With LDA, we obtain for a freestanding sheet of MoSe8W3 a conduction band minimum below the vacuum level of 3.84 eV.
Calculations on Bi substituting for Pb in PbMgSeTe in R3m (1 in 7) with LDA (remark: doubtful: it includes the strain energy of another functional's geometry) yield a substitution energy of 1.07 eV.
With PBEsol, we obtain for AsIn3P2 in Cmc21 a mh* (harmonic average over directions) of 0.078 m_0.
With PBE, we obtain for N(i)^{0} in shandite-type Co3In2S2 (cell size N_atoms = 28) a near-Fermi-level density of states (DOS, window half-width ≈ 0.4 eV) of 0.559 states/eV per atom.
Calculations on v(Ga)^{0} (site 3 of 5) in Al3As8Ga5 in P3m1 (cell size N_atoms = 48) with PBE yield an average outward displacement of the defect's nearest neighbors of -0.225 Å and a maximum atomic displacement in the host lattice of 0.339 Å.
Calculations on Va(V)^{0} in Na3O4V in I-42m (cell size N_atoms = 32) with PBEsol yield an average outward displacement of the defect's nearest neighbors of -0.464 Å and a maximum atomic displacement in the host lattice of 1.405 Å.
Calculations on IrCoSi2 in P21 with PET-OMat-S (machine-learned potential) yield a B0 of 234 GPa.
With PBEsol, we obtain for a freestanding sheet of S2Sn a mean 2D Young's modulus of 70.22 N/m.
With MACE-MPA-0 (machine-learned potential), we obtain for the (010) surface of IrIn2 in Fddd (7.5 Å film) a specific surface energy of 0.87 J/m2.
Calculations on a (100)-oriented Al2InP3 surface in Cmc21 (d_slab = 17.9 Å) with r2SCAN (remark: doubtful: it includes the strain energy of another functional's geometry) yield a specific surface energy of 0.91 J/m2.
With PBE, we obtain for a freestanding sheet of BiSc3Se2Te4 a lattice parameter along the a axis of 4.080 Å, a cell length b of 7.178 Å, a nearest-neighbor distance averaged over all atoms of 2.836 Å, an out-of-plane distance between the outermost atoms of 6.918 Å and an average bond length from Te to its 3 closest atoms of 2.894 Å.
Calculations on W(Ta) in NbP2Ta in Imm2 (substituted fraction x = 1/9) with r2SCAN yield a computed electronic gap between occupied and empty levels of 0.000 eV.